DFT results

MoC (No. 187), K solute, Δμi ≤ 0 and vacancy E_f ≥ 0 as the only bounds on the rich limits, no limits from other compounds / PBEsol on r²SCAN geometries (remark: the same calculation in r2SCAN missed its lab check; this route is in doubt) / Q (V_Mo mechanism, equilibrium, Mo-rich, from the most stable site) 7.81 eV / Q (V_Mo mechanism, equilibrium, C-rich, from the most stable site) 7.36 eV
Mo2C (No. 60), Nb solute, Δμi ≤ 0 and vacancy E_f ≥ 0 as the only bounds on the rich limits, no limits from other compounds / r2SCAN (remark: this method missed its lab check) / Q (V_Mo mechanism, equilibrium, Mo-rich, from the most stable site) 5.05 eV / Q (V_Mo mechanism, equilibrium, C-rich, from the most stable site) 4.80 eV